vdW-DF-C09 run on SrAu2ZnGa (I-4m2), neutral Ga-on-Au antisite, 25-atom cell, from the pure elements (remark: doubtful: it includes the strain energy of another functional's geometry) finished: E_form = -0.03 eV
PET-OMat-S (machine-learned potential) run on Co3Ni5 (Cmmm) finished: Hill-averaged shear modulus G_H = 95.83 GPa, E_Hill = 246.2 GPa, polycrystalline Poisson's ratio ν (Hill average) = 0.284, longitudinal sound speed in the polycrystalline material = 5.932 km/s, S-wave velocity of the polycrystalline material = 3.256 km/s, Debye temperature (elastic) = 488.9 K
HSE06 run on Cs4RhO4 (I4/m) (remark: not the ground state) finished: average volume per atom = 25.3 Å³ per atom
HSEsol run on CdS (R3m), (11-20) surface, 10.3 Å film finished: CBM depth below vacuum = 4.10 eV; vs observed: CdS (P63mc): electron affinity 4.5 eV (approximate value)
HSE06 run on Mg4La4N4S3O (Cm) finished: theoretical bandgap energy = 1.14 eV
LDA run on Rb2LiCrBr6 (P-3m1) finished: theoretical bandgap energy = 1.30 eV
MACE-MPA-0 (machine-learned potential) run on (010)-oriented Y6AsSb5 surface (C2/m), slab thickness = 12.8 Å finished: surface energy σ = 0.99 J/m2
PBEsol run on (110)-oriented SmPtSi surface (I41md), slab thickness = 5.9 Å finished: electron work function = 3.56 eV
PBEsol run on (10-10)-oriented Sc2SbS surface (R-3m), slab thickness = 9.9 Å finished: electron work function = 3.91 eV
BEEF-vdW run on CaAg2Cu9 (C2/m) finished: mean density of states in a window of roughly ±0.4 eV centred on E_F = 0.322 states/eV per atom
HSE06 run on MgMnAu2, (110) film, about 9 Å thick, with Cd for the outermost Mg finished: mean density of states in a window of roughly ±0.2 eV centred on E_F = 0.331 states/eV per atom, max. atomic spin moment m_s = 4.575 μB
HSE06 run on (100)-oriented GaAl2PAs2 surface (Immm), slab thickness = 3.6 Å (remark: doubtful: this k-mesh is coarse for a metal) finished: CBM depth below vacuum = 4.46 eV
r²SCAN+rVV10 run on BaMgBiH (P3m1), neutral native Bi interstitial, relative to the pure elements, supercell of 32 atoms finished: E_form = 3.67 eV
PBEsol run on TaAu5 (Amm2) finished: bulk modulus K = 187 GPa
PBEsol run on RhAuSn2 (P-3m1), Rh-site Fe, 1-in-9 replacement (remark: doubtful) finished: total spin magnetic moment of the cell = 1.449 μB
HSE06 run on Y3NiIn2Ga3 (P31m) finished: mean density of states in a window of roughly ±0.4 eV centred on E_F = 0.291 states/eV per atom